First-principles data

With HSE, we obtain for the H–vacancy complex (Hᵢ–V_Hf) in zircon-type HfSiO₄ (remark: v_Hf(-4) may not be converged) a pairing energy (Fermi level in the middle of the gap, positive = bound) of 3.14 eV.
Calculations on Si on Hf's site next to interstitial Cu in monoclinic HfO2 [P21/c] with HSE yield a pairing energy (Fermi level at the host's own trapped hole's level, positive = bound) of 0.68 eV, a pairing energy (Fermi level in the middle of the gap, positive = bound) of 1.08 eV and a pairing energy (neutral defects, positive = bound) of 1.95 eV.
With PBE0, we obtain for Fe on Ga's site next to interstitial Li in β-Ga2O3 [C2/m] a pairing energy ((Fe_Ga–Liᵢ)[+2] formed from Fe_Ga[+1] + Liᵢ[+1], positive = bound) of -0.30 eV, a pairing energy ((Fe_Ga–Liᵢ)[+1] formed from Fe_Ga[0] + Liᵢ[+1], positive = bound) of 0.03 eV and a pairing energy ((Fe_Ga–Liᵢ)[0] formed from Fe_Ga[-1] + Liᵢ[+1], positive = bound) of 0.71 eV.
Calculations on the Nb–N complex (NbMo–NS) in molybdenite (MoS₂) [P6₃/mmc, hexagonal] with r²SCAN yield a pairing energy ((N_S–Nb_Mo)[-1] formed from N_S[0] + Nb_Mo[-1], positive = bound) of 0.00 eV and a pairing energy ((N_S–Nb_Mo)[-2] formed from N_S[-1] + Nb_Mo[-1], positive = bound) of -0.47 eV.
With PBE0, we obtain for the H–vacancy complex (Hᵢ–V_O) in sapphire (Al₂O₃) a pairing energy ((V_O–Hᵢ)[+3] formed from V_O[+2] + Hᵢ[+1], positive = bound) of -0.07 eV, a pairing energy ((V_O–Hᵢ)[-1] formed from V_O[0] + Hᵢ[-1], positive = bound) of 0.46 eV and a pairing energy ((V_O–Hᵢ)[-3] formed from V_O[-2] + Hᵢ[-1], positive = bound) of 0.63 eV.
With HSE, we obtain for Cu on Zn's site next to Si on Zn's site in wurtzite ZnO [P63mc] a pairing energy (Fermi level at the valence band maximum, positive = bound) of 0.03 eV, a pairing energy (Fermi level in the middle of the gap, positive = bound) of 0.22 eV, a pairing energy (Fermi level at the conduction band minimum, positive = bound) of 0.97 eV and a pairing energy (neutral defects, positive = bound) of 0.97 eV.
With HSE, we obtain for a zinc–selenium divacancy (VZn–VSe) in ZnSe (remark: the host may rearrange around v_Se–v_Zn(+2); the host may rearrange around v_Zn(+1)) a pairing energy (Fermi level at the valence band maximum, positive = bound) of 0.93 eV.
With HSE, we obtain for Li on Al's site next to S on N's site in wurtzite AlN [P63mc] a pairing energy (Fermi level at the valence band maximum, positive = bound) of 1.14 eV, a pairing energy (Fermi level in the middle of the gap, positive = bound) of 1.97 eV, a pairing energy (Fermi level at the conduction band minimum, positive = bound) of 1.66 eV and a pairing energy (neutral defects, positive = bound) of 5.67 eV.
Calculations on the Mg–Al complex (MgSi–AlSi) in alpha-quartz SiO₂ [P3₂21, trigonal] with HSE yield a pairing energy (Fermi level in the middle of the gap, positive = bound) of -1.16 eV.
With HSE, we obtain for the Mg–La complex (MgHf–LaHf) in monoclinic ordered Hf₀.₅Zr₀.₅O₂ [Pc, monoclinic] (alloy with ordered site occupancy) (remark: the host may rearrange around Mg_Hf(0)) a pairing energy (neutral defects, positive = bound) of 1.37 eV.
With HSE, we obtain for the Se–Pt complex (SeSi–PtSi) in Si a pairing energy ((Pt_Si–Se_Si)[+2] formed from Pt_Si[0] + Se_Si[+2], positive = bound) of 1.08 eV, a pairing energy ((Pt_Si–Se_Si)[+1] formed from Pt_Si[0] + Se_Si[+1], positive = bound) of 1.31 eV and a pairing energy ((Pt_Si–Se_Si)[0] formed from Pt_Si[-1] + Se_Si[+1], positive = bound) of 1.45 eV.
With r²SCAN, we obtain for the Mg–Al complex (MgIn–AlIn) in bixbyite In₂O₃ [Ia3̄, cubic] a pairing energy ((Al_In–Mg_In)[0] formed from Al_In[0] + Mg_In[0], positive = bound) of 0.10 eV and a pairing energy ((Al_In–Mg_In)[-1] formed from Al_In[0] + Mg_In[-1], positive = bound) of -0.06 eV.